amorphous SiO2 after drying, with exposed, strained Si and a free OH coverage of 1.4 per nm², methylsilane adsorbed, simulation cell cross-section 1.45 nm² by rev-vdW-DF2//r2SCAN+rVV10 (remark: not checked against measurements; one patch of a glass that a learned potential made; the slab has a lower form) → adsorption energy of the intact molecule, negative when bound -0.38 eV